We ran LAK on the (11-20) surface of wurtzite InN (P63mc) (8.8 Å film) and found that its ionization energy is 5.6 eV.